Computed values

crystal & symmetry & case & functional & theoretical band gap [eV] \\
\hline
Na$_2$CdSnSe$_4$ & C2/m & (010) face, 9.9 Å thick film & PBE0@PBE & 1.95 \\